DFT results

According to PET-OMat-S (machine-learned potential), HLaS [No. 187] has an isotropic shear modulus μ (Hill approximation) of 50.72 GPa, an E<sub>VRH</sub> of 125.6 GPa, a C11 of 165.8 GPa, a C12 of 60.85 GPa, a C13 of 25.07 GPa and a C33 of 168.9 GPa.
According to DFT (PBEsol), pyrite-type RuS2 [Pa-3] has an isotropic shear modulus μ (Hill approximation) of 132.5 GPa, an E<sub>VRH</sub> of 324.8 GPa, a C11 of 448.6 GPa, a C12 of 71.68 GPa and a C44 of 104.3 GPa.
At the PET-MAD-S 1.6 (machine-learned potential) level, Al<sub>3</sub>V<sub>2</sub> [No. 83] shows an isotropic shear modulus μ (Hill approximation) of 67.55 GPa, an E<sub>VRH</sub> of 172.2 GPa, a C11 of 220.1 GPa, a C12 of 73.52 GPa, a C13 of 91.50 GPa and a C33 of 193.6 GPa.
At the DFT-LDA level, Ge<sub>8</sub>PbSn<sub>3</sub> [No. 156] shows an isotropic shear modulus μ (Hill approximation) of 36.32 GPa, an E<sub>VRH</sub> of 90.16 GPa, a C11 of 109.4 GPa, a C12 of 38.88 GPa, a C13 of 23.15 GPa and a C33 of 133.5 GPa.
At the PET-OMat-S (machine-learned potential) level, As<sub>3</sub>Ni<sub>4</sub>Zn [No. 187] shows an isotropic shear modulus μ (Hill approximation) of 34.72 GPa, an E<sub>VRH</sub> of 95.47 GPa, a C11 of 154.7 GPa, a C12 of 120.7 GPa, a C13 of 99.42 GPa and a C33 of 199.2 GPa.
According to MACE-MPA-0 (machine-learned potential), AlGaInP<sub>3</sub> [No. 156] has an isotropic shear modulus μ (Hill approximation) of 38.11 GPa, an E<sub>VRH</sub> of 98.78 GPa, a C11 of 136.8 GPa, a C12 of 52.79 GPa, a C13 of 47.22 GPa and a C33 of 158.7 GPa.
At the DFT (PBEsol) level, Au<sub>3</sub>Cu<sub>2</sub>In [No. 187] shows an isotropic shear modulus μ (Hill approximation) of 23.35 GPa, an E<sub>VRH</sub> of 66.34 GPa, a C11 of 153.7 GPa, a C12 of 133.8 GPa, a C13 of 116.5 GPa and a C33 of 212.3 GPa.
At the MACE-MPA-0 (machine-learned potential) level, CdClIMgO<sub>2</sub>Pb [No. 8] shows an isotropic shear modulus μ (Hill approximation) of 11.62 GPa, an E<sub>VRH</sub> of 29.48 GPa, a Poisson's ratio ν<sub>H</sub> in the Hill approximation of 0.269, a polycrystalline longitudinal sound velocity of 2.625 km s⁻¹, a polycrystalline transverse sound velocity of 1.476 km s⁻¹ and a Debye temperature Θ<sub>D</sub> from the average sound velocity of 169.7 K.
At the PET-OMat-S (machine-learned potential) level, Al<sub>5</sub>IrTi<sub>2</sub> [No. 21] shows an isotropic shear modulus μ (Hill approximation) of 58.33 GPa, an E<sub>VRH</sub> of 151.3 GPa, a Poisson's ratio ν<sub>H</sub> in the Hill approximation of 0.297, a polycrystalline longitudinal sound velocity of 5.958 km s⁻¹, a polycrystalline transverse sound velocity of 3.204 km s⁻¹ and a Debye temperature Θ<sub>D</sub> from the average sound velocity of 427.6 K.
According to SevenNet-0 (machine-learned potential), ordered Sr<sub>0.25</sub>Ba<sub>0.75</sub>S [No. 166] has an isotropic shear modulus μ (Hill approximation) of 22.64 GPa, an E<sub>VRH</sub> of 57.53 GPa, a C11 of 67.48 GPa, a C12 of 25.34 GPa, a C13 of 30.35 GPa and a C33 of 70.03 GPa.
According to DFT (PBEsol), F<sub>6</sub>GaLa [No. 225] has an isotropic shear modulus μ (Hill approximation) of 30.28 GPa, an E<sub>VRH</sub> of 81.14 GPa, a C11 of 208.2 GPa, a C12 of 22.35 GPa and a C44 of 10.90 GPa.
At the PET-OMat-S (machine-learned potential) level, LaPt<sub>2</sub>SrZn<sub>2</sub> [No. 164] shows an isotropic shear modulus μ (Hill approximation) of 15.66 GPa, an E<sub>VRH</sub> of 43.16 GPa, a C11 of 102.0 GPa, a C12 of 78.36 GPa, a C13 of 43.99 GPa and a C33 of 53.76 GPa.